crystal, system, theory, remark, result
elementary step CNH* + * → NH* + C* on Mo(111), -, optB88-vdW//rev-vdW-DF2, not checked against measurements, energy of reaction with all species adsorbed separately -0.45 eV
formation of cyclo[C(CHCH2)CCHCHCH]* and H* from cyclo[C(CHCH3)CCHCHCH]* on the Ru(10-15) facet, -, RPBE//rev-vdW-DF2, not checked against measurements, energy of reaction with all species adsorbed separately -0.53 eV
(101) face of α-cristobalite (SiO2) bearing 4.9 single silanol groups per square nanometer, "reaction O-H* + HfCl4 → O-HfCl3* + HCl, in-plane cell area 1.63 nm²", r2SCAN+rVV10, not checked against measurements, "reaction energy to the adsorbed products, relative to the separated reactants -0.81 eV; ΔEr for non-interacting reactants going to non-interacting products -0.47 eV; reaction energy between isolated reactants and isolated products, surface annealed -0.61 eV; desorption energy of the gaseous by-product 0.34 eV"